First-principles data

appearance of Te⁺ from gas-phase TeH under electron impact (co-products: H + 2 e⁻) by ωB97M-V//ωB97X-D3(BJ) (remark: not checked against measurements) → thermodynamic energy threshold E_thr at 0 K 11.73 eV
gas-phase electron-impact dissociative ionization e + CHFI → CHI⁺ + F + 2e by ωB97M-V//ωB97X-D3(BJ) (remark: not checked against measurements) → thermodynamic energy threshold E_thr at 0 K 13.48 eV
electron-induced heterolysis Sn(O2CH)2 → Sn(O2CH)⁺ + O2CH⁻ in the gas phase by PBE0-D3(BJ)//ωB97X-D3(BJ) (remark: not checked against measurements) → thermodynamic energy threshold E_thr at 0 K 7.67 eV
the gas-phase dissociative electron attachment e⁻ + In(allyl)Me2 → InMe2 + allyl⁻ by ωB97M-V//ωB97X-D3(BJ) (remark: not checked against measurements) → thermodynamic energy threshold E_thr at 0 K 1.61 eV
electron-attachment-induced cleavage of vapor-phase As(O)H2 into neutral AsH2 and the atomic oxygen anion by B2GP-PLYP-D3(BJ)//ωB97X-D3(BJ) (remark: not checked against measurements) → thermodynamic energy threshold E_thr at 0 K 1.79 eV
the gas-phase dissociative ionization e⁻ + SiMe3(vinyl) → SiMe3⁺ + C2H3 + 2 e⁻ by B2GP-PLYP-D3(BJ)//ωB97X-D3(BJ) (remark: not checked against measurements) → thermodynamic energy threshold E_thr at 0 K 10.42 eV
gas-phase ion-pair formation e⁻ + BCl2(acac) → BCl(acac)⁺ + Cl⁻ + e⁻, acac: acetylacetonato by B2GP-PLYP-D3(BJ)//ωB97X-D3(BJ) (remark: not checked against measurements) → thermodynamic energy threshold E_thr at 0 K 5.90 eV
the gas-phase dissociative ionization e⁻ + Sr(OH)2 → Sr(OH)⁺ + OH + 2 e⁻ by r2SCAN-D4//ωB97X-D3(BJ) (remark: not checked against measurements) → thermodynamic energy threshold E_thr at 0 K 9.37 eV
gas-phase dissociative ionization e⁻ + AlMe2(CH2Ph) → AlMe(CH2Ph)⁺ (rearranged) + CH3 + 2 e⁻ by r2SCAN-D4//ωB97X-D3(BJ) (remark: not checked against measurements) → thermodynamic energy threshold E_thr at 0 K 9.06 eV
SiCl3⁻ formation from Ta(SiCl3)Cl4 by gas-phase DEA with loss of neutral TaCl4 by PBE0-D3(BJ)//ωB97X-D3(BJ) (remark: not checked against measurements) → thermodynamic energy threshold E_thr at 0 K -0.85 eV
electron-attachment-induced cleavage of vapor-phase SnH3(OH) into neutral SnH2(OH) and the atomic hydrogen anion by ωB97M-V//ωB97X-D3(BJ) (remark: not checked against measurements) → thermodynamic energy threshold E_thr at 0 K 2.37 eV
gas-phase ion-pair formation e⁻ + SiH2(NMe3) → SiH2⁻ + NMe3⁺ + e⁻ by CCSD(T)//ωB97X-D3(BJ) (remark: not checked against measurements) → thermodynamic energy threshold E_thr at 0 K 8.17 eV
gas-phase ion-pair formation e⁻ + SnH2(thf) → SnH2⁻ + THF⁺ + e⁻, thf: tetrahydrofuran by r2SCAN-D4//ωB97X-D3(BJ) (remark: not checked against measurements) → thermodynamic energy threshold E_thr at 0 K 8.33 eV
ionizing collision of an electron with a free YHCl2 molecule producing YCl2 + H⁺ + 2e by ωB97M-V//ωB97X-D3(BJ) (remark: not checked against measurements) → thermodynamic energy threshold E_thr at 0 K 16.53 eV
gas-phase dissociative electron attachment e⁻ + MgCl(OiPr) → MgCl + OiPr⁻ by ωB97M-V//ωB97X-D3(BJ) (remark: not checked against measurements) → thermodynamic energy threshold E_thr at 0 K 2.39 eV
electron-attachment-induced cleavage of vapor-phase ScCl3 into neutral ScCl2 and the atomic chlorine anion by CCSD(T)//ωB97X-D3(BJ) (remark: not checked against measurements) → thermodynamic energy threshold E_thr at 0 K 1.93 eV
gas-phase dissociative ionization e⁻ + GaMe2(OEt) → GaMe(OEt) + CH3⁺ + 2 e⁻ by ωB97M-V//ωB97X-D3(BJ) (remark: not checked against measurements) → thermodynamic energy threshold E_thr at 0 K 12.94 eV
gas-phase ion-pair formation e⁻ + HMe-amd → CH3NHC(CH3)NCH2⁺ + H⁻ + e⁻, parent molecule: N,N'-dimethylacetamidine by ωB97M-V//ωB97X-D3(BJ) (remark: not checked against measurements) → thermodynamic energy threshold E_thr at 0 K 8.51 eV
gas-phase electron-impact dissociative ionization e + TaCl5(NH3) → TaCl4(NH3)⁺ + Cl + 2e by ωB97M-V//ωB97X-D3(BJ) (remark: not checked against measurements) → thermodynamic energy threshold E_thr at 0 K 10.46 eV
e + AuI → Au+ + I- + e (ion-pair production, gas phase) by PBE0-D3(BJ)//ωB97X-D3(BJ) (remark: not checked against measurements; includes a large, rough spin-orbit shift) → thermodynamic energy threshold E_thr at 0 K 8.65 eV
gas-phase dissociative electron attachment e⁻ + AlF3(PMe3) → AlF3⁻ + PMe3 by B2GP-PLYP-D3(BJ)//ωB97X-D3(BJ) (remark: not checked against measurements) → thermodynamic energy threshold E_thr at 0 K 0.65 eV
the gas-phase dissociative electron attachment e⁻ + C2H3F → C2H3 + F⁻, parent molecule: fluoroethylene by ωB97M-V//ωB97X-D3(BJ) (remark: not checked against measurements) → thermodynamic energy threshold E_thr at 0 K 2.02 eV
gas-phase dissociative electron attachment e⁻ + SiCl3(NMe2) → SiCl3 + NMe2⁻ by PBE0-D3(BJ)//ωB97X-D3(BJ) (remark: not checked against measurements) → thermodynamic energy threshold E_thr at 0 K 3.54 eV
gas-phase dissociative ionization e⁻ + SiBr(NMe2) → Si(NMe2)⁺ + Br + 2 e⁻ by ωB97M-V//ωB97X-D3(BJ) (remark: not checked against measurements) → thermodynamic energy threshold E_thr at 0 K 10.06 eV
gas-phase dissociative ionization e⁻ + CH2SiMe3 → CH3Si(CH)(CH3)2 + H⁺ + 2 e⁻, parent molecule: trimethylsilylmethyl radical by r2SCAN-D4//ωB97X-D3(BJ) (remark: not checked against measurements) → thermodynamic energy threshold E_thr at 0 K 17.90 eV
ionizing collision of an electron with a free CHFBr molecule producing CHF + Br⁺ + 2e by PBE0-D3(BJ)//ωB97X-D3(BJ) (remark: not checked against measurements) → thermodynamic energy threshold E_thr at 0 K 14.86 eV
the gas-phase dissociative ionization e⁻ + MoCl3I → MoCl3 + I⁺ + 2 e⁻ by B2GP-PLYP-D3(BJ)//ωB97X-D3(BJ) (remark: not checked against measurements; includes a large, rough spin-orbit shift) → thermodynamic energy threshold E_thr at 0 K 12.63 eV
the gas-phase dissociative ionization e⁻ + InMe2(Me-amd) → InMe2⁺ + Me-amd + 2 e⁻, Me-amd: N,N'-dimethylacetamidinato by ωB97M-V//ωB97X-D3(BJ) (remark: not checked against measurements) → thermodynamic energy threshold E_thr at 0 K 9.46 eV
gas-phase electron-impact dissociative ionization e + SnClI → SnCl⁺ + I + 2e by r2SCAN-D4//ωB97X-D3(BJ) (remark: not checked against measurements) → thermodynamic energy threshold E_thr at 0 K 10.00 eV
gas-phase ion-pair formation e⁻ + PhNHMe → C6H6N⁺ (SMILES [NH]c1ccccc1) + CH3⁻ + e⁻, parent molecule: N-methylaniline by PBE0-D3(BJ)//ωB97X-D3(BJ) (remark: not checked against measurements) → thermodynamic energy threshold E_thr at 0 K 11.21 eV
gas-phase dissociative electron attachment e⁻ + GeMeCl → GeMe⁻ + Cl by CCSD(T)//ωB97X-D3(BJ) (remark: not checked against measurements) → thermodynamic energy threshold E_thr at 0 K 3.30 eV
electron-induced dipolar dissociation of gaseous NbOCl2 into Cl⁻ and NbOCl⁺ by B2GP-PLYP-D3(BJ)//ωB97X-D3(BJ) (remark: not checked against measurements) → thermodynamic energy threshold E_thr at 0 K 9.18 eV